Calculated properties

CuAl3 (space group Pm-3m), (111) surface, 6.7 Å film | r2SCAN+rVV10 (remark: doubtful: it includes the strain energy of another functional's geometry) | γ<sub>surf</sub> 0.98 J/m²
marcasite FeTe<sub>2</sub>, (001) facet, 7.8 Å film | SevenNet-l3i5 (machine-learned potential) | γ<sub>surf</sub> 0.67 J/m²
Pb<sub>2</sub>SnSe<sub>3</sub> (space group P-3m1, #164), V<sub>Sn</sub><sup>×</sup>, 24-atom cell, from the pure elements | PBE (remark: doubtful: it includes the strain energy of another functional's geometry) | defect formation enthalpy ΔH<sub>f</sub> 1.12 eV
ordered Na<sub>0.5</sub>Li<sub>2.5</sub>P (space group P3m1, #156), (11-20) facet, 10.8 Å film | PBEsol | ionization potential 3.45 eV
GeBiSbTe₄ (space group R3m), atomically thin sheet, 1L nanosheet | rev-vdW-DF2 | calculated lowest direct bandgap 0.612 eV; vs experimental value: bulk GeBiSbTe4 (trigonal, R-3m): band gap = 0.2 eV
PtSTe (space group P-3m1), neutral S-on-Te antisite, 24-atom cell | LDA | DOS near E<sub>F</sub> (about ±0.4 eV) 0.392 states/eV per atom
Ba<sub>2</sub>Mn<sub>2</sub>OSe<sub>2</sub>F<sub>2</sub> (space group I4/mmm, #139), (100) facet, 4.2 Å film | PBEsol | average nearest-neighbor distance 2.405 angstrom | vertical distance between the film's topmost and bottommost nuclei 4.798 angstrom | minimum atomic pair distance r<sub>min</sub> 2.095 angstrom
MgCdTi<sub>2</sub>O<sub>6</sub> (space group R3, #146) | PBEsol | E<sub>f</sub> -2.68 eV per atom
NbVO<sub>5</sub> (space group Cm, #8), (010) facet, 7.4 Å film | PBEsol | calculated lowest direct bandgap 2.010 eV
BN, Ge<sub>N</sub> in a sheet, 1 in 16 | HSEsol | calculated max. energy gap near E<sub>F</sub> 2.576 eV | calculated energy of the lowest unoccupied state relative to the highest occupied state 1.790 eV | net μ<sub>spin</sub> per cell 1 Bohr magnetons | largest on-site spin moment 0.366 Bohr magnetons
Li<sub>4</sub>PCl (space group R-3m, #166) | PBEsol | incompressibility 24 GPa
SnGeSi2O8 (space group Cmmm), neutral Si vacancy, 24-atom cell | r2SCAN | net μ<sub>spin</sub> per cell 4 Bohr magnetons | largest on-site spin moment 0.424 Bohr magnetons
CaBe<sub>2</sub>As<sub>2</sub> (space group P-3m1, #164), (11-20) facet, 7.6 Å film | optB86b-vdW (remark: doubtful: it includes the strain energy of another functional's geometry) | γ<sub>surf</sub> 0.87 J/m²
ordered Si<sub>0.5</sub>Ge<sub>0.5</sub> (space group P6<sub>3</sub>mc, #186), Pb<sub>Ge</sub> (site 1 of 2), 1 in 16 | PBEsol | substitution energy 1.26 eV
HgS (space group P6<sub>3</sub>mc, #186), V<sub>Hg</sub><sup>×</sup> (site 3 of 3), 36-atom cell | PBE (remark: doubtful) | net μ<sub>spin</sub> per cell 0.491 Bohr magnetons | largest on-site spin moment 0.039 Bohr magnetons
ordered W<sub>0.5</sub>Mo<sub>0.5</sub>N (space group Imm2, #44), (100) facet, 5.7 Å film | LDA (remark: doubtful) | DOS near E<sub>F</sub> (about ±0.2 eV) 0.399 states/eV per atom